Simulation summary

crystal & symmetry & functional & average volume per atom [A^3/atom] \\
\hline
Ni2LaSb2 & P4/nmm, No. 129 & r2SCAN meta-GGA & 20.3 \\
AcTe3S & P4/nmm, No. 129 & r2SCAN+rVV10 & 31.2 \\
NbOCl3·H2O & P21/c & r2SCAN meta-GGA & 19.8 \\
Zr2In2PbS4 & P-3m1, No. 164 & r2SCAN+rVV10 & 24.6 \\
BiPd5 & P-62m, No. 189 & r2SCAN meta-GGA & 16.4 \\
ZnCuSeBr & Pmmn, No. 59 & r2SCAN+D4 & 22.5 \\
Ga5Ni2Co4Pa3 & Immm, No. 71 & r2SCAN meta-GGA & 15.2 \\
KMg4(BO3)3 & P2/c & r2SCAN meta-GGA & 13.5 \\